Simulation summary

At the HSE06 on r²SCAN+rVV10 geometries level, polar orthorhombic (Pca21) ZrO2 with C on 6.25% of the cation sites (stress-free, one quasi-random Zr30C2O64 cell, lowest unconstrained path found for polarization reversal in 32 formula units) (remark: not checked against measurements) shows a polarization reversal barrier of 39.7 meV per formula unit. According to HSE06 on r²SCAN geometries, a Ga atom (with a share of the trapped electrons; neighbours O at 1.88, 1.90 and 1.99 Å; nearest metal Ga at 2.40 Å; 3.27 Å from the defect) at an O vacancy holding one H (charge -1; as H on metal; the missing O was bonded to 3 Ga; nearest metals Ga at 1.9 Å, Ga at 1.9 Å, Ga at 2.3 Å, Zn at 3.2 Å and Ga at 3.3 Å) in amorphous Ga-Zn-O with Ga:Zn = 2:1 (remark: such values missed their lab check; a learned potential made the glass; metals trap two of the electrons, and in HSE06 such forms are almost never as stable as charge +1) has a ⁷¹Ga quadrupolar coupling constant C_Q of 31.2 MHz and an asymmetry ηQ of the quadrupole coupling tensor of 0.54.